Calculated properties

We ran RPBE on r2SCAN geometries on Cr migration by the vacancy mechanism in Mo3Al (Pm-3n) (on Mo's site, paired with a vacancy of Mo, rich limits set by the pure elements or spontaneous vacancies, ignoring other compounds) (remark: the same calculation in r2SCAN missed its lab check; an upper bound; diffusion in real samples may be far faster) and found that its Mo-rich activation energy for diffusion via equilibrium vacancies is 5.96 eV and its Al-rich activation energy for diffusion via equilibrium vacancies is 5.65 eV. When the reaction B-O + HBr → B-Br + H-O of one molecule with one B-O bond in borophosphosilicate glass with three B and two P to 14 Si (modelled as Si28B6P4O75) (at one 1.36 Å bond picked as typical, with the attacked B bonded to 3 O, and the leaving O to 1 B and 1 Si at an angle of 137° to the bond) is calculated with r2SCAN+rVV10 (remark: the glass is a bond-switching model), the zero-point contribution to the precursor-state energy (referenced to the gas-phase molecule and pristine glass) is 0.06 eV. We ran r²SCAN on an In atom (bonded to 5 O and 1 H; to 6 O without the defect; 2.10 Å from the defect) at an O vacancy holding one H (charge +1; as H on metal; the missing O was bonded to 2 In and 1 Ga; nearest metals Ga at 1.7 Å, In at 2.1 Å, In at 2.3 Å, Ga at 3.4 Å and Ga at 3.5 Å) in amorphous In-Ga oxide (In:Ga = 1:2) (remark: not checked against measurements; a learned potential made the glass; without the cell's charged background, about 0.2 eV higher per unit of positive charge; with the core hole its sign may differ) and found that its In 1s BE shift (initial state only) vs. mean In BE of the defect-free film is 0.76 eV and its initial-state chemical shift of the In 1s XPS binding energy from the same atom's defect-free value is 0.79 eV. We ran HSE on a Rh$_\text{Hf}$ center in baddeleyite-type hafnia (charge +2, spin 3/2, about C1 symmetry, nucleus: O with 1 Rh at 1.85 Å and 2 Hf at 2.25 to 2.45 Å, 1.85 Å from the atom with the most spin) (remark: a lower, rearranged state exists) and found that its principal component of A(¹⁷O) with the smallest absolute value is 11.8 MHz, its ¹⁷O HFC principal value A$_{ii}$ (second largest in magnitude) is -17.9 MHz, its oxygen-17 hyperfine interaction tensor eigenvalue farthest from zero is -37.9 MHz and its core correction A$_{1c}$ to the ¹⁷O Fermi-contact hyperfine coupling is 22.4 MHz. We ran optB88-vdW//rev-vdW-DF2 on HfHCp(NH)Cl adsorbed on Hf/N-terminated HfN(100) (remark: the same calculation in rev-vdW-DF2 missed its lab check) and found that its reaction energy of formation from solid hafnium and the gases CH$_{4}$, HCl, NH$_{3}$ and H$_{2}$ is -1.03 eV. We ran ωB97M-V/C-PCM//B3LYP-D4 with no outer waters and a literature proton hydration energy on the loss of H⁺ from [Sb(HO$_{2}$)(OH)$_{5}$]⁻ to give [Sb(O$_{2}$)(OH)$_{5}$]²⁻ in aqueous solution (ligand, in any protonation state: peroxide) (remark: the same calculation in ωB97M-V/SMD missed its lab check) and found that its pK_a at 25 °C is 22.7. When the reaction O-Si(OMe)3* + H2O → O-Si(OH)(OMe)2* + MeOH (co-reactant's ligand exchange; following O-H* + Si(OMe)4 → O-Si(OMe)3* + MeOH; the grafted Si is bonded to one O of the surface) on α-cristobalite SiO2(101) with 4.9 single silanols per nm² (1.63 nm² cell) is calculated with HSE06-D3(BJ)//r2SCAN+rVV10 (remark: r2SCAN+rVV10 missed its lab check on barriers; a higher saddle may lie on the way), the E$_{a}$ (from the adsorbed state) is 1.36 eV, the ΔE‡ relative to separated reactants is 0.60 eV and the reverse barrier height measured from the adsorbed product state is 1.02 eV. We ran r²SCAN on an O atom (bonded to 1 In, 1 Ga and 1 Zn; 1.92 Å from the defect) at interstitial H (charge +1; as a hydroxyl; nearest metals Zn at 2.4 Å, Ga at 2.5 Å, In at 2.7 Å, In at 2.7 Å and In at 3.0 Å) in amorphous In-Ga-Zn-O (In:Ga:Zn = 5:1:6) (remark: not checked against measurements; a learned potential made the glass; includes a lasting rearrangement of the glass; without the cell's charged background, about 0.2 eV higher per unit of positive charge; with the core hole its sign may differ) and found that its O 1s BE shift (initial state only) vs. mean O BE of the defect-free film is 0.07 eV and its initial-state chemical shift of the O 1s XPS binding energy from the same atom's defect-free value is 0.36 eV. When a Cl$_\text{C}$ center in 3C-silicon carbide (total spin moment of 0 μB in the +3 charge state and 1 μB in the +2 charge state) is calculated with r²SCAN (remark: such energies were too low in their lab check), the vertical optical emission energy, conduction band to defect, charge +3 before capture is 0.62 eV, the vertical excitation energy from the defect level to the CBM, initial charge state +2 is 0.88 eV, the vertical transition energy for radiative hole capture, initial charge state +2 is 0.84 eV and the vertical excitation energy from the VBM to the defect level, initial charge state +3 is 1.10 eV. When the etch step (*Si)(*SiH)2Si(OCH3) + HF(g) → (*Si)(*SiH)SiF(OCH3) + *SiH2 (HF breaking the Si-Si chain bond) on Si(110), with one H on each top Si atom (1.25 nm² cell) is calculated with HSE06-D3(BJ)//r2SCAN+rVV10 with a ωB97M-V cluster correction (remark: not checked against measurements), the binding energy of the reactant to the surface (negative if bound) is -0.29 eV and the relative energy of the product (separated reactants = 0) is -0.32 eV. When a free-standing (001) film of 4 cation layers cut from α-PbO2-type (Pbcn) GeO2 (indexed on a 4.3 × 5.3 × 4.8 Å cell, bare) is calculated with r2SCAN+rVV10 (remark: this method missed its lab check), the percent change in the distance between cation planes 1 and 2 with respect to the bulk (counting inward from each surface and averaging the two) is 0.6 % and the percent change in the distance between cation planes 2 and 3 with respect to the bulk (counting inward from each surface and averaging the two) is 1.0 %. When gaseous V(NEtMe) (name: (ethylmethylamido)vanadium) is calculated with binary-encounter-Bethe (BEB) theory on G0W0 levels//ωB97X-D3(BJ) (remark: not checked against measurements), the total ionization cross section at an incident electron energy of 50 eV is 16.6 Å², the total ionization cross section at an incident electron energy of 70 eV is 17.3 Å², the total ionization cross section at an incident electron energy of 100 eV is 16.7 Å², the total ionization cross section at an incident electron energy of 200 eV is 13.3 Å², the total ionization cross section at an incident electron energy of 500 eV is 7.87 Å² and the total ionization cross section at an incident electron energy of 1000 eV is 4.79 Å². We ran r²SCAN on an O atom (bonded to 3 In; 3.13 Å from the defect) at interstitial H (charge +1; as a hydroxyl; nearest metals Ga at 2.3 Å, Ga at 2.4 Å, Ga at 2.7 Å, Ga at 2.8 Å and In at 2.9 Å) in In-Ga-O in the amorphous phase (In:Ga at. ratio 1:1) (remark: not checked against measurements; a learned potential made the glass; without the cell's charged background, about 0.2 eV higher per unit of positive charge; with the core hole its sign may differ) and found that its O 1s BE shift (initial state only) vs. mean O BE of the defect-free film is -0.24 eV and its initial-state chemical shift of the O 1s XPS binding energy from the same atom's defect-free value is 0.05 eV. When a V$_\text{O}$-Sc$_\text{Hf}$ pair in ordered Hf$_{0.5}$Zr$_{0.5}$O$_{2}$ (Pc) (O site, 2 Hf + 2 Zr neighbours at a mean 2.19 Å, net moment 1 μB at charge 0 and 0 μB at charge -1, metastable form at charge 0) is calculated with r²SCAN (remark: such values missed their lab check), the ΔE$_{rel}$ at q = 0, initial geometry q = -1 is 0.86 eV, the Huang-Rhys parameter for charge state 0, from the relaxed geometry of charge state -1 is 23, the accepting-mode phonon energy ħΩ for charge state 0, along the 0/-1 configuration coordinate is 30 meV, the ΔE$_{rel}$ at q = -1, initial geometry q = 0 is 0.81 eV, the Huang-Rhys parameter for charge state -1, from the relaxed geometry of charge state 0 is 21 and the accepting-mode phonon energy ħΩ for charge state -1, along the 0/-1 configuration coordinate is 30 meV. We ran RPBE//rev-vdW-DF2 on the reaction Si(CH3)2(OCH(CH2N(CH3)2)(CH3))* → dmap* + Si(CH3)2* on Ni(111) (dmap: 1-dimethylamino-2-propoxide) (remark: not checked against measurements) and found that its Δ$_{r}$E for separately adsorbed species is 0.05 eV. We ran ωB97M-V/SMD//B3LYP-D4 on the aqueous wet-etch step in which two HF together break the Si-O bond of the SiO$_{2}$ model Si(OSiH$_{3}$)$_{2}$(OH)-OH (3 additional explicit water molecules, 1 M preassociated etchant, associative pathway) (remark: this method missed its lab check) and found that its gas-phase electronic contribution to ΔG‡ at 25 °C is -20.1 kJ mol⁻¹, its implicit solvation term in ΔG‡ (25 °C) is 1.4 kJ mol⁻¹, its ΔZPE‡ at 25 °C is 16.7 kJ mol⁻¹, its thermal enthalpy contribution to ΔG‡ at 25 °C is -4.3 kJ mol⁻¹ and its entropic contribution (−TΔS‡) to the Gibbs free energy of activation at 25 °C is 66.7 kJ mol⁻¹. We ran rev-vdW-DF2 on Ir(C2H4)2Cp adsorbed on Ir(100) (remark: this method missed its lab check) and found that its formation energy (against Ir(C2H4)2Cp(g)) is -1.60 eV and its formation energy referenced to solid Ir and gas-phase CH$_{4}$ and H$_{2}$ is 9.19 eV. When an O atom (bonded to 4 Zn; 3.94 Å from the defect) at interstitial H (charge -1; as a hydroxyl; nearest metals Zn at 2.3 Å, Zn at 2.7 Å, Zn at 2.7 Å, Ga at 2.8 Å and In at 2.8 Å) in amorphous In-Ga-Zn-O (In:Ga:Zn = 1:1:4) is calculated with r²SCAN (remark: not checked against measurements; a learned potential made the glass; metals trap two of the electrons, and in HSE06 such forms are almost never as stable as charge +1; includes a lasting rearrangement of the glass; without the cell's charged background, about 0.2 eV higher per unit of positive charge; with the core hole its sign may differ), the O 1s BE shift (initial state only) vs. mean O BE of the defect-free film is 0.30 eV and the initial-state chemical shift of the O 1s XPS binding energy from the same atom's defect-free value is 0.10 eV. When a Zr$_\text{La}$-N$_\text{O}$ pair in hexagonal lanthana (charge 0, on the O site with 4 La at 2.37 to 2.45 Å, atom: Zr with 1 N at 1.97 Å and 3 O at 2.05 Å, part of the defect) is calculated with HSE06 ΔSCF on r2SCAN geometries (remark: such values missed their lab check, which had only other elements), the Zr 3d BE shift referenced to the zirconium-on-lanthanum defect with charge +1 is -0.94 eV. When a Zr$_\text{Al}$-Y$_\text{Al}$ pair in α-aluminum oxide (R-3c) (charge -1, spin 1, about C1 symmetry, nucleus: Al with 6 O at 1.74 to 2.04 Å, 3.31 Å from the atom with the most spin) is calculated with HSE, the aluminum-27 nuclear quadrupole coupling eQV_zz/h is -10.9 MHz, the EFG asymmetry parameter η is 0.24, the Voronoi atomic spin population ρ is 0.005 electrons, the s-orbital spin population in the atom's PAW sphere is 0.003 electrons, the site-projected net spin of p character (PAW sphere) is 0.002 electrons and the d-orbital spin population in the atom's PAW sphere is 0.001 electrons. We ran r2SCAN+rVV10 on antipolar orthorhombic (Pbca) ZrO2 with Mg on 6.25% of the cation sites and Mo on 6.25% of the cation sites (stress-free, one quasi-random Zr28Mg2Mo2O64 cell) (remark: not checked against measurements) and found that its total energy difference with respect to the polar Pca2_1 polymorph is -5.6 meV per formula unit. We ran HSE on a P$_\text{Si}$-Mg$_\text{Si}$ pair in beta-silicon nitride (charge state 0, total spin 1/2, approximate point group C1) and found that its total spin population on the Mg atoms is 0.00 electrons, its total spin population on the N atoms is 0.99 electrons, its total spin population on the P atoms is 0.00 electrons and its total spin population on the Si atoms is 0.01 electrons. We ran ωB97M-V/SMD//B3LYP-D4 on the second transition state in the aqueous cleavage of the Si-N bond of SiF3-N(SiH3)2 (a cluster model of silicon nitride) by H3PO4 (2 further explicit waters, etchant at 1 mol/L, associative path; at this point: H transfer) and found that its WBI of the Si–N bond to the leaving group is 0.75, its partial charge on the central Si from IAO population analysis is 1.97 e and its IAO charge on the leaving N is -1.33 e. We ran DD-PBE0 on HSE06 geometries on a vacancy of P next to interstitial H in zinc-blende GaP (F-43m) (charge +1, spin 1/2, about Cs symmetry, nucleus: Ga with 3 P at 2.34 to 2.37 Å, with the most spin) (remark: this charge is never the stable one) and found that its Voronoi atomic spin population ρ is 0.297 electrons. We ran GGA-PBEsol on the band of the scissor of CH2 bonded to two Mo and N (one mode per cell) at the reacting site after the step NMe2* → MeN=CH2* + H* (earlier: NMe2 is adsorbed alone) on uncovered (110) face of molybdenum (1.1 nm² surface cell) (remark: not checked against measurements; the product may have lower forms) and found that its out-of-plane IR intensity per cell is 0.7 km/mol. We ran rev-vdW-DF2 on O$_{2}$ adsorbed on a (211) rhodium surface already carrying 1.7 acetylacetonate groups per square nanometer (1.78 nm² cell, acac: acetylacetonate) (remark: this method missed its lab check on clean surfaces; an adsorbed state may be short-lived) and found that its binding energy to the surface (negative if bound) is -2.26 eV. We ran harmonic transition-state theory on optB88-vdW//rev-vdW-DF2 on the reaction SiHCl3* → SiHCl2* + Cl* on Si-terminated C54-TiSi2(111) precovered with 3.7 N(CH3)2 per nm² (1.36 nm² cell) (remark: the same calculation in rev-vdW-DF2 missed its lab check on clean surfaces' barriers; the layer rearranges into a higher form than its reference, and a lower one may exist; the barrier may be too high, as the path starts above the reactants' lowest state; the surface itself rearranges; only an estimate, as no saddle converged) and found that its log10 of the reverse rate coefficient in s⁻¹ per surface site at 300 °C, for unit coverages of the reacting species is -0.9. When a Ga atom (bonded to 4 O; 3.73 Å from the defect) at an O vacancy (charge 0; the missing O was bonded to 1 In and 2 Ga; nearest metals Ga at 1.5 Å, In at 1.9 Å, Ga at 2.4 Å, Ga at 3.3 Å and Ga at 3.7 Å) in amorphous In-Ga-Zn-O (In:Ga:Zn = 2:3:1) is calculated with r²SCAN (remark: not checked against measurements; a learned potential made the glass; with the core hole its sign may differ), the Ga 1s BE shift (initial state only) vs. mean Ga BE of the defect-free film is 0.31 eV and the initial-state chemical shift of the Ga 1s XPS binding energy from the same atom's defect-free value is -0.05 eV. We ran r²SCAN on a Ga atom (bonded to 5 O; 2.72 Å from the defect) at interstitial H (charge -1; as a hydroxyl; nearest metals Ga at 2.2 Å, Ga at 2.7 Å, Ga at 2.7 Å, Ga at 2.8 Å and In at 3.0 Å) in amorphous In-Ga-Zn-O (In:Ga:Zn = 1:4:1) (remark: such values missed their lab check; a learned potential made the glass; metals trap two of the electrons, and in HSE06 such forms are almost never as stable as charge +1; includes a lasting rearrangement of the glass) and found that its ⁷¹Ga QCC (C_Q) is -22.9 MHz and its EFG asymmetry parameter η is 0.41. When the aqueous-phase hydrolysis of the Si-O linkage by H$_{3}$O⁺ in the Si(OH)F$_{2}$-OSi(OH)$_{3}$ cluster representing SiO$_{2}$ (with 3 extra explicit water molecules and 1 M etchant, via an associative route) is calculated with ωB97M-V/SMD//B3LYP-D4 (remark: this method missed its lab check; probably too high, as the hydronium must stay beside the bond), the ΔE$_{el}$ of the H-transfer transition state TS3 vs. separated reactants is 6.5 kJ mol⁻¹. When an O atom (neighbours Ga at 1.83 Å (which has 4 O), Ga at 1.89 Å (5 O), Ga at 2.14 Å (5 O); 1.59 Å from the defect) at an O vacancy (charge +2; the missing O was bonded to 3 Ga; nearest metals Ga at 1.4 Å, Ga at 2.0 Å, Ga at 2.3 Å, Ga at 2.7 Å and Ga at 3.3 Å) in glassy Ga$_{2}$O$_{3}$ is calculated with HSE06 on r2SCAN geometries (remark: such values missed their lab check; a learned potential made the glass), the nuclear quadrupole coupling constant C_Q of ¹⁷O is 6.33 MHz and the EFG asymmetry parameter η is 0.56. We ran PBEsol ΔSCF on r2SCAN geometries on In on Cd's site next to P on Te's site in zinc-blende CdTe (F-43m) (charge 0, atom: P with 1 In at 2.51 Å and 3 Cd at 2.55 Å, part of the defect) (remark: such values missed their lab check, which had only other elements) and found that its P 2p BE shift referenced to the phosphorus-on-tellurium defect with charge -1 is 0.58 eV.